Compound & Space group & Method & Result \\
\hline
K3Se2S & #189 & r²SCAN+rVV10 & mean Bader basin volume (K) 22.8 Å³; mean Bader basin volume (Se) 42.2 Å³; mean Bader basin volume (S) 36.7 Å³ \\
KAgYBr5 & #15 & r²SCAN+rVV10 & field gradient Vzz (Y) -3.58 ×10²¹ V/m²; field gradient's asymmetry (Y) 0.89 \\
Cu6CoGeS8 & #216 & r²SCAN & field gradient Vzz (Cu) -0.83 ×10²¹ V/m²; field gradient's asymmetry (Cu) 0.45; quadrupole coupling size (Cu) 4.40 MHz; highest NQR line (Cu) 2.27 MHz; field gradient Vzz (Co) 0.00 ×10²¹ V/m²; field gradient Vzz (Ge) 0.00 ×10²¹ V/m² \\
cubic Laves phase LuCo2 & #227 & r²SCAN & states at the Fermi level per eV per atom of its element (Lu 5d) 0.31; states at the Fermi level per eV per atom of its element (Lu 4f) 0.007; states at the Fermi level per eV per atom of its element (Co 3d) 1.36 \\
CaY2RhO6 & #14 & r²SCAN & Curie temperature 19 K; mean field temperature 27 K; Curie Weiss temperature 27 K; magnon bandwidth 26 meV; spin wave stiffness 61 meV Å²; exchange stiffness 0.19 pJ/m \\
MnPd4Zn3 & #47 & r²SCAN & nearest neighbours (Pd–Zn) 2.63 Å; nearest neighbours (Mn–Pd) 2.66 Å \\
Tl2HgNpBr6 & #146 & r²SCAN+rVV10 & volume 39.6 Å³ per atom \\
Au2Ga2SeS3 & C2 & r²SCAN & density 6.56 g/cm³ \\
Ho2UO6 & #71 & r²SCAN & field gradient Vzz (U) -8.90 ×10²¹ V/m²; field gradient's asymmetry (U) 0.83 \\
Y4Rh7As6 & Im-3m & r²SCAN & plasma frequency 2.82 eV; rms Fermi velocity 3.60 ×10⁵ m/s; resistivity times mean free path 22.9 ×10⁻¹⁶ Ω m² \\
Ti4AgC3 & #194 & r²SCAN & electrons per atom (filled shells, Ti 3d) 2.8; band centre from the Fermi level (filled shells, Ti 3d) -2.80 eV; electrons per atom (filled shells, Ag 4d) 9.8; band centre from the Fermi level (filled shells, Ag 4d) -4.83 eV; electrons per atom (filled shells, C 2p) 3.4; band centre from the Fermi level (filled shells, C 2p) -3.36 eV \\
CaScZnGa & #216 & r²SCAN & nearest neighbours (Ca–Zn) 3.01 Å; nearest neighbours (Sc–Ga) 3.01 Å \\
C8H6F3NO & #2 & r²SCAN+rVV10 & hole mass (along a) 0.97 m_e \\
C36H30I2P2Pd & #2 & r²SCAN+rVV10 shifted to the HSE06 gap & onset of direct absorption at 1 per μm 3.19 eV; computed onset above band gap 0.29 eV; onset of direct absorption at 10 per μm 3.72 eV; direct absorption at 589 nm 0.00 per μm; efficiency of an ideal solar cell 0.5 μm thick by direct absorption 2.5 % \\
La2RhPt & Amm2 & r²SCAN & elastic constant (C44) 18.5 GPa; elastic constant (C55) 37.8 GPa; elastic constant (C66) 24.3 GPa \\
KSrFeF6 & #149 & HSE06 & sizes of the largest moments within atomic spheres (Fe) 4.14 μB \\